Calculated properties

r²SCAN run on orthorhombic Mg₃CuGa₂ in Ibam finished: magnitude of e²qQ/h at the Ga site = 25.3 MHz, highest Ga NQR frequency = 12.8 MHz